DFT results

1. Sn2 Te5 (C2/m, monoclinic): r²SCAN density 5.63 g/cm³, ΔE vs. competing phases 60 meV/atom, cohesive energy (E_coh) 2.65 eV/atom
2. Ga2 Ge1 S1 (I-42d, tetragonal): HSE calculated lowest direct bandgap 1.57 eV
3. Ag3 Br3 Hg1 (C2/m, monoclinic): r2SCAN+rVV10 E_f -0.27 eV/atom
4. wurtsalt ZnZrN2 (P3m1, trigonal), temperature: 300, grain: 20, mass of: N, mass: 4.0: Boltzmann equation in r2SCAN, with N's mass set to 4 off-diagonal share of the phonon thermal conductivity at room temperature from r2SCAN Boltzmann transport with one atomic species assigned a different mass 2.00 %, r2SCAN BTE 4ph share of heat-carrying phonon scattering at room temperature with mass substitution on one element 9.0 %, phonon MFP at 50% κL accumulation at room temperature from the r2SCAN BTE with the atomic mass of one element modified 24.7 nm, lattice thermal conductivity along the a axis at room temperature from the Boltzmann transport equation in r2SCAN with the atomic mass of one element changed 10.50 W/m-K, κL along b at room temperature (r2SCAN, phonon BTE, modified mass for one element) 10.50 W/m-K, κph ∥ c (300 K, phonon BTE, DFT-r2SCAN, modified mass for one element) 8.77 W/m-K
5. In1 Ni6 Y12 (Im-3, cubic): r²SCAN (remark: the magnetic order is undecided) net spin moment 0.10 Bohr magnetons per atom
6. CaAg2S2 (P-3m1): r2SCAN+rVV10 G-modulus 30 GPa, Young's modulus 78 GPa
7. Lu3 O7 Ta1(011) surface (C222_1, orthorhombic): r²SCAN E_surf 1.01 J/m2
8. As8S3 (R-3m): r2SCAN+D4 net spin moment 0.00 Bohr magnetons per atom
9. Au1 In1 (Pm-3m, cubic): r2SCAN, from the Fermi surface average plasma frequency ωp 9.48 eV
10. Al1 In2 P3 (I-4m2, tetragonal): HSE calculated lowest direct bandgap 2.12 eV, density 4.06 g/cm³, ΔE vs. competing phases 16 meV/atom
11. Ca3In2O6 (Pbam): HSE calculated bandgap 3.94 eV
12. As1 Te2 Ti2 (R-3m, rhombohedral): r²SCAN G-modulus 20 GPa, Young's modulus 51 GPa
13. P2 Sr3 (I-42d, tetragonal): perturbation theory (r2SCAN) electronic dielectric constant supplied to AMSET 7.8
14. B2 Mg1 O4 (C2/c, monoclinic): HSE06 with spin-orbit coupling ΔEg (smallest vertical gap minus band gap, HSE06 with SOC) 0.25 eV, HSE06 band gap reduction due to spin-orbit coupling 0.00 eV
15. dolomite CaMg(CO3)2 (R-3): r²SCAN r2SCAN electronic dielectric constant 2.66
16. In6 Ir1 O12 (R-3, rhombohedral), temperature: 300: HSE four-phonon scattering fraction for heat-carrying phonons at room temperature (BTE, HSE06) 14.9 %, MFP below which phonons contribute 50% of κ_lat at room temperature (HSE06, BTE) 43.9 nm
17. Ca1 Sn4 Te5 (R-3m, rhombohedral): an independent-particle absorption spectrum (r2SCAN+rVV10, shifted to HSE06's gap) calculated absorption onset offset E_onset − Eg 0.20 eV, birefringence at 589 nm 1.254, optical constant n at 589 nm 6.12
18. Heusler Cu2ZrIn, gap: HSE06, wavelength: 365, period: 100, width: 30, height: 150: Meep, on PBEsol 365 nm extinction ratio as a wire-grid polarizer 39.0 dB, 365 nm transmittance as a wire-grid polarizer 62 %
19. Ba2 Cu3 O5 (Cmmm, orthorhombic): r2SCAN+U Debye-averaged speed of sound 3.11 km s⁻¹, maximum sound velocity over all directions 6.54 km s⁻¹, minimum sound velocity over all directions 1.85 km s⁻¹, longitudinal acoustic impedance of the polycrystalline aggregate 32.1 MRayl, minimum lattice thermal conductivity at room temperature (Cahill model) 0.90 W/m-K
20. Ca1 O8 Zn7 (P3m1, trigonal): r²SCAN hydrostatic piezoelectric strain constant 1.2 pC/N, minimum principal piezoelectric strain coefficient for a field along the polar axis -7.5 pC/N, maximum shear piezoelectric coefficient 22.0 pC/N, max. thickness-shear k² 18.9 %
21. Ag3 Sc5 (P4/mmm, tetragonal): r²SCAN E_f -0.19 eV/atom
22. RaSi2O5 (C2/c): r²SCAN bulk modulus K 55 GPa
23. Co1 Fe5(102) surface (P4/mmm, tetragonal): r²SCAN E_surf 2.68 J/m2
24. Ca1 Se3 Zn2 (Cc, monoclinic): r²SCAN bulk modulus K 49 GPa